Calculated properties

Q: What does r²SCAN+rVV10//rev-vdW-DF2 give for the decomposition of the PO adsorbate to O and P adatoms on rhodium (211) (remark: the same calculation in rev-vdW-DF2 missed its lab check; the slab's lower magnetic state isn't used)?
A: The reaction barrier measured from the adsorbed reactant is 1.09 eV.

Task: estimate the r²SCAN+rVV10//rev-vdW-DF2 result for NH₃(a) → NH₂(a) + H(a) on the Mo(321) surface with a preadsorbed carbon density of 9.0 atoms/nm² (simulation cell of 1.11 nm² in the surface plane) (remark: the same calculation in rev-vdW-DF2 missed its lab check on clean surfaces' barriers; the surface itself rearranges; the search may have missed a lower arrangement of the layer; may include a further rebuilding of the surface).
Answer: reaction barrier measured from the adsorbed reactant 0.98 eV and ΔΔE_TS (covered − clean, each vs. gas phase) 0.22 eV

Q: What does RPBE//rev-vdW-DF2 give for CH₃C(CH₃)OH(ads) → CH₃C(CH₂)OH(ads) + H(ads) on the Ru(0001) surface?
A: The reaction barrier measured from the adsorbed reactant is 0.55 eV.

Q: What does optB88-vdW//rev-vdW-DF2 give for the reaction CH3* → CH2* + H* on Al/Ni-terminated NiAl(110) precovered with 5.3 CH3 per nm² (simulation cell of 0.94 nm² in the surface plane) (remark: the same calculation in rev-vdW-DF2 missed its lab check on clean surfaces' barriers)?
A: The reaction barrier measured from the adsorbed reactant is 0.95 eV, the Ea of the reverse step, with the products adsorbed apart as the reference is 0.70 eV and the ΔΔE_TS (covered − clean, each vs. gas phase) is -0.08 eV.